First-principles data

1. bare (100) face of TiN, reaction C6H6 → C6H5* + H* (by C-H scission, on the surface's metal atoms), at a gas pressure of 10 Pa, in a 1.16 nm² simulation cell: transition-state theory on optB88-vdW//r²SCAN+rVV10 (remark: r2SCAN+rVV10 missed its lab check on sticking probabilities; its electronic state is in doubt) k_B T² d ln k/dT for the reaction from the adsorbed state at 250 °C 1.76 eV, common logarithm of the forward reaction rate coefficient (per second, from the adsorbed state) at 250 °C -3.9, log10 of the back-reaction rate constant in s⁻¹ at 250 °C 6.4, log10 of the reaction probability per surface collision at 250 °C -12.7
2. Al2O3 (amorphous, 7.2 surface OH per nm²), I atom (no bond to the surface; accepting 3 H bonds from O) of reacted SiI4 (split into I3Si (on O) and I (with no bond to the surface)), coverage 0.90 × 10¹⁴ cm⁻²: r²SCAN ΔSCF on r²SCAN+rVV10 geometries (remark: not checked against measurements; one small patch, and a learned potential made the glass; the surface is metastable, as it has a lower form; other products may be lower) I 3d5/2 binding energy minus that of I bonded to Si in gaseous SiI4 -2.89 eV, I 3d5/2 XPS shift due to initial-state effects, relative to Si-bound I in SiI4 vapor -2.21 eV, final-state contribution to the I 3d5/2 core-level shift relative to I bonded to Si in gas-phase SiI4 -0.68 eV
3. diamond cubic Si [Fd-3m], nitrogen–germanium defect pair (N_i–Ge_Si), charge 0, spin 1/2, about Cs symmetry, nucleus: Si with 4 Si at 2.36 to 2.45 Å, 5.67 Å from the atom with the most spin: PBEsol on HSE06 geometries (remark: the isotropic part lacks core polarization) ²⁹Si Fermi contact term -76.9 MHz, ²⁹Si dipolar hyperfine coupling T (A∥ = a_iso + 2T) -5.44 MHz
4. uncovered (111) face of rhodium, surface Rh atom (bonded to 9 Rh, and to C of the adsorbate; 0.1 Å above the adsorbate-free surface's top heavy atom) beside the adsorbed product of the step ZnEt2 → ZnEt* + Et*, coverage 1.01 × 10¹⁴ cm⁻²: r²SCAN on r²SCAN+rVV10 geometries (remark: the product may have lower forms) Bader charge on Rh in the ground state 0.06 e, Bader charge of Rh with the core hole (hole charge included) -0.08 e
5. gaseous GaH3, name: gallium trihydride: ωB97X-D3(BJ) Ga–H distance (center to ligand) 1.565 Å, angle between two Ga–H bonds 120 degrees
6. a-SiO2 with an OH site density of 4.1 sites/nm², dicobalt hexacarbonyl tert-butylacetylene adsorbed, lateral cell area: 1.45 nm²: transition-state theory on r²SCAN+rVV10 (remark: not checked against measurements; one patch of a glass that a learned potential made; the slab has a lower form) k_B T² d ln k_des/dT for molecular desorption at 250 °C 0.99 eV, log10(A_des / s⁻¹) for molecular desorption at 250 °C 19.5, log10 of the rate constant for non-dissociative desorption in s⁻¹ at 150 °C 7.7, log10 of the rate constant for non-dissociative desorption in s⁻¹ at 250 °C 9.9, log10 of the rate constant for non-dissociative desorption in s⁻¹ at 350 °C 11.5, log10 of the rate constant for non-dissociative desorption in s⁻¹ at 450 °C 12.5
7. Ru [P63/mmc], Li impurity: RPBE on r²SCAN geometries (remark: the same calculation in r2SCAN missed its lab check on differences between solutes) equilibrium activation enthalpy of vacancy-assisted diffusion, with its most stable site as the zero of energy 4.25 eV
8. a-InGaZnO4 with an OH site density of 6.9 sites/nm², reaction O-H* + Hf(NMe2)4 → O-Hf(NMe2)3* + HNMe2 (Hf(NMe2)4 = tetrakis(dimethylamido)hafnium) at a full inhibitor layer of (dimethylamino)trimethylsilane (bound by SiMe3(NMe2) + H* → SiC3H9* + C2H7N; 3.4 per nm²), lateral cell area: 1.16 nm²: r²SCAN+rVV10 (remark: not checked against measurements; a surface atom is drawn up, over an unknown barrier; one patch of a glass that a learned potential made; the slab has a lower form) reaction energy to the adsorbed products, relative to the separated reactants 0.73 eV, reaction energy including product desorption, relative to the separated reactants 0.70 eV
9. a-HfO2 with an OH site density of 6.7 sites/nm², reaction O-H* + HfCl4 → O-HfCl3* + HCl at a full inhibitor layer of 3-hexyne (bound by hexyne + H* → C6H11*; 2.5 per nm²), at a gas pressure of 10 Pa, in a 1.19 nm² simulation cell: transition-state theory on HSE06-D3(BJ)//r²SCAN+rVV10 (remark: not checked against measurements; includes a rearrangement of the surface; one patch of a glass that a learned potential made; with estimated vibrations) log10 of the net rate per site in s⁻¹ at 150 °C, for this reaction in the absence of competing ones -0.9, log10 of the net rate per site in s⁻¹ at 250 °C, for this reaction in the absence of competing ones 1.7, log10 of the net rate per site in s⁻¹ at 350 °C, for this reaction in the absence of competing ones 2.8
10. 4H-CSi [P63mc], substitutional chromium on the silicon site (Cr_Si), 4H polytype, charge 0, spin 1, on the quasi-cubic site of Si, about C3v symmetry, nucleus: Si with 4 C at 1.88 to 1.90 Å, 3.12 Å from the atom with the most spin, mean of 3 alike: DFT-HSE06 (remark: the isotropic part lacks core polarization) ²⁹Si Fermi contact term -13.0 MHz, ²⁹Si dipolar hyperfine coupling T (A∥ = a_iso + 2T) -1.11 MHz
11. oxygen interstitial defect in a-In-Ga-O, In/Ga = 1/5, at a site where it rests at charge 0 as a peroxide ion, with O bonded to Ga at 1.94 Å, Ga at 1.95 Å, and O bonded to Ga at 1.94 Å: DD-PBE0 (remark: a learned potential made the glass; not checked against measurements, and a related check on crystals missed; one site in one model; includes a lasting rearrangement of the glass) (0/2−) thermodynamic transition level below the conduction band edge 1.73 eV, (0/2−) thermodynamic transition level above the valence band edge 2.25 eV
12. a 4-atom Pt cluster on a free monolayer of MoS2, with one top S in 16 missing, lowest form found, unreacted with the surface: DFT-PBEsol (remark: the same calculation in r2SCAN+rVV10 missed its lab check; each separated part has a vacancy of its own) energy gain per atom on clustering of isolated adatoms (positive if clustering is favourable) -1.03 eV, ΔE for detaching one adatom to infinite separation on the surface -1.03 eV, splitting energy into 2-atom + 2-atom adsorbed clusters 0.55 eV
13. non-crystalline Si3N4 with 4.3 surface NH2 and 4.3 surface NH per square nanometer, reaction N-H* + Hf(OtBu)4 → N-Hf(OtBu)3* + tBuOH (Hf(OtBu)4 = tetrakis(tert-butoxo)hafnium), at a gas pressure of 10 Pa, in a 2.33 nm² simulation cell: transition-state theory on HSE06-D3(BJ)//r²SCAN+rVV10 (remark: r2SCAN+rVV10 missed its lab check on sticking probabilities; its edge-sharing tetrahedra may be unusually reactive; one patch of a glass that a learned potential made; the slab has a lower form) log10 of the net rate per site in s⁻¹ at 150 °C, for this reaction in the absence of competing ones 4.1, log10 of the net rate per site in s⁻¹ at 250 °C, for this reaction in the absence of competing ones 3.0, log10 of the net rate per site in s⁻¹ at 350 °C, for this reaction in the absence of competing ones 1.4, log10 of the net rate per site in s⁻¹ at 450 °C, for this reaction in the absence of competing ones 0.3
14. gas-phase electron-impact dissociative ionization Lu(OH) + e⁻ → OH⁺ + Lu + 2e⁻: r²SCAN-D4//ωB97X-D3(BJ) (remark: not checked against measurements; an atom's spin-orbit lowering may be too small) E_th (thermochemical, 0 K) 18.81 eV
15. amorphous In-Ga-Zn oxide (In:Ga:Zn = 1:1:2), O atom (bonded to 2 Ga and 1 Zn; 3.51 Å from the defect) at interstitial H (charge -1; as H on metal; nearest metals Zn at 1.8 Å, In at 1.9 Å, Zn at 2.9 Å, Ga at 3.0 Å and Zn at 3.2 Å): DFT-r2SCAN (remark: not checked against measurements; a learned potential made the glass; usually not the lowest form at this charge; without the cell's charged background, about 0.2 eV higher per unit of positive charge; with the core hole its sign may differ) ΔE_B(O 1s, initial state) with respect to the pristine-film O average 0.25 eV, initial-state contribution to the O 1s binding energy shift, referenced to the same atom with no defect present -0.23 eV
16. reaction MoH2Cp2* + O* → MoH2(Cp)* + cyclo[CH(O)CHCHCHCH]* on Mo(110): harmonic transition-state theory on optB88-vdW//rev-vdW-DF2 (remark: the same calculation in rev-vdW-DF2 missed its lab check on barriers; a lower minimum lies just before the saddle) lg(k_f/s⁻¹) at 200 °C, site-normalised, unit coverages 3.7, lg(k_f/s⁻¹) at 300 °C, site-normalised, unit coverages 5.4, lg(k_f/s⁻¹) at 400 °C, site-normalised, unit coverages 6.6
17. Si DB with three O nearest neighbours near the interface of SiO2/4H-SiC, polar faces, 4.6 Å into the amorphous SiO2 from interface 1, the Si face, (0001), of 4H-SiC against SiO2, total charge 0, reaction: Si• + HF → Si-F + H: r²SCAN+rVV10 (remark: one path at one site in one model; the released atom ends up bonded, not free; an end point may not be fully relaxed; more than one step, with one saddle converged; the reactants have a lower arrangement; not checked against measurements) activation energy of the forward reaction 0.83 eV
18. SiH3F adsorbed on W(110): detailed balance with unit sticking on optB88-vdW//rev-vdW-DF2 (remark: the same calculation in rev-vdW-DF2 missed its lab check on binding energies) log10 of the desorption rate constant in s⁻¹ at 200 °C -9.7, log10 of the desorption rate constant in s⁻¹ at 300 °C -5.1, log10 of the desorption rate constant in s⁻¹ at 400 °C -1.9
19. superlattice of alternating rutile TiO2 and SnO2 layers in the (100) orientation, m = 5 and n = 1 cation layers, stress σ = 0, SG P2/m, parent rutile basis: r²SCAN+rVV10 (remark: not checked against measurements; the rutile cell can't hold a distortion that may lower it; functionals disagree on whether it's polar; undoped rutile TiO2 comes out much too soft) P_ionic from formal oxidation states 0.0 μC cm⁻²
20. the second intermediate in the aqueous cleavage of the Si-N bond of Si(OSiH3)3-NHSiH3 (a cluster model of silicon oxynitride) by water, 3 further explicit waters, in pure water, associative path; at this point: adduct: B3LYP-D4/C-PCM silicon–nitrogen separation along the bond to the leaving group 1.775 Å
21. unsupported 8-cation-layer (101) slab cleaved from ferroelectric o-ZrO2 (Pca21), c as the polar axis, uptake of 4 H2O per surface in a 37 Å² cell: r²SCAN on r²SCAN+rVV10 geometries (remark: not checked against measurements) E_rel of the parent crystal (reference: bulk monoclinic P21/c) 50.0 meV per cation
22. adsorbate-free (111) surface of CoSi2 with Si/Co/Si as its top three atomic layers, C atom (bonded to 3 H and S) of intact adsorbed MeSH, coverage 0.91 × 10¹⁴ cm⁻²: RPBE ΔSCF on r²SCAN+rVV10 geometries (remark: its lab check passed, but had no case like this) C 1s XPS peak position on a Fermi-referenced binding-energy scale calibrated with one measured line 284.78 eV
23. Σ3 (111)[1-10] symmetric tilt grain boundary in fcc Ir, pulled along its normal at 0 K with the lateral lattice held, 12-site bicrystal 2.7 Å across at its narrowest with boundaries 13 Å apart: RPBE (remark: not checked against measurements) change in the ideal tensile strength from the perfect crystal's (that being pulled the same way in its smallest cell) -10.1 %
24. Ta substituting for Ru at the Σ3 (112)[1-10] symmetric tilt grain boundary in CsCl-type RuAl, one solute atom per 0.87 nm²: DFT-r2SCAN (remark: not checked against measurements; the host has moments that may be an artifact) solute-induced change in the work of separation per solute atom in the Rice-Wang model, lowest-energy site on either fracture surface (negative = embrittling) -0.99 eV, areal change in separation energy caused by the solute, for the most favorable site on either fracture surface -0.18 J/m^2, surface binding energy of the solute with respect to a substitutional site in bulk RuAl, most stable site on either fracture surface, negative for binding -1.70 eV
25. clean (111) facet of Cu, full inhibitor layer of (dimethylamino)dimethyl(octyl)silane (bound by SiMe2(nOct)(NMe2) → SiC12H28N* + ½ H2), surface cell area 1.48 nm², 1.3 molecules nm⁻²: r²SCAN+rVV10 largest gap diameter with the least tightly bound molecule missing 6.5 Å, covered area fraction (van der Waals spheres) 0.96, maximum pinhole diameter 1.1 Å, mean height of the topmost atoms of the molecules above the surface 7.3 Å
26. zero-bias junction of FE Hf0.5Zr0.5O2(001) (Pca2_1) with Ti-terminated TiN(111) on both sides, 8 cation planes thick, ordered alloy, rock-salt TiN strained to fit the film, abrupt single-domain model, polarization counted from cubic fluorite, with 1/2 O added for each outermost cation at its top interface: PBEsol on r²SCAN+rVV10 geometries (remark: not checked against measurements; such voltages were far off in lab checks, mostly with the wrong sign) V_bi at D = 0 (top electron barrier minus bottom) -0.13 V
27. free-standing rutile (P42/mnm) SnO2(001) slab with 3 cation layers, bare surfaces: one-shot HSE06 on r²SCAN+rVV10 orbitals and geometries (remark: not checked against measurements; a one-shot gap may be too wide; the k-mesh can miss a band edge) E_vac − E_CBM(bulk) averaged over both faces 4.91 eV
28. Hf0.5Zr0.5O2 (polar orthorhombic Pca2₁) doped with Er on 18.8% of the cation sublattice and charge-balanced by vacancies on 4.69% of O sites, no applied stress, random alloy modelled by one Hf13Zr13Er6O61 SQS, single-domain, axis convention: 1 the longest axis, 3 parallel to P on the fluorite-referenced branch: DFT-PBEsol (remark: not checked against measurements; a more distorted form of the stress-free polar phase is lower) piezoelectric charge coefficient (d31) 1.9 pm/V, piezoelectric charge coefficient (d32) -2.1 pm/V, piezoelectric charge coefficient (d15) 1.8 pm/V, piezoelectric charge coefficient (d24) 11.5 pm/V
29. TaSi2/O/TaSi2 stack ((0001)-oriented C40 leads, 3.4 O atoms/nm²), bottom-up layer sequence, 0° between close-packed rows: PBEsol+SOC + Landauer transport (remark: the same calculation in r2SCAN missed its lab check on sharp joins of pure metals; an idealized interface) area-normalized resistance 2.26 fΩ m², average reflection probability R 43.4 %, G/A (Landauer) 0.1920 ×10¹⁵ S/m²
30. amorphous mixed oxide of indium, gallium and zinc in the atomic proportions 1:3:6, O vacancy (charge +1; the missing O was bonded to 1 Ga and 2 Zn; nearest metals Zn at 1.7 Å, Ga at 1.7 Å, Zn at 2.3 Å, Zn at 2.6 Å and Ga at 3.3 Å): DFT-r2SCAN (remark: not checked against measurements; a learned potential made the glass; this form is never the stable one in HSE06) square root of the second central moment of the full EPR spectrum due to In, Ga and H hyperfine interactions 58.7 mT, residual In, Ga and H hyperfine-induced ESR width without the dominant nucleus (SD of the full spectrum about its centre) 3.5 mT, spin participation ratio (as a fraction of a cell of about 150 atoms) 0.054